{"formula": "WZnSi2", "sg": "I-4m2", "xc": "SevenNet-0 (machine-learned potential)", "remark": "without LO-TO splitting", "highest zone-center phonon frequency [cm⁻¹]": 345}
{"formula": "monoclinic Li2GeSe3", "sg": "Cm", "xc": "PBEsol", "remark": "without LO-TO splitting", "highest zone-center phonon frequency [cm⁻¹]": 467}